Task: estimate the r²SCAN result for H at the Σ13 (510)[001] symmetric tilt grain boundary in fcc Cu (interstitial, 3.07 solute atoms per nm²).
Answer: shortest H-Cu contact 1.73 Å, Bader-analysis charge state of the hydrogen solute (negative = electrons gained) -0.29 e and expansion normal to the boundary relative to the clean boundary 0.07 Å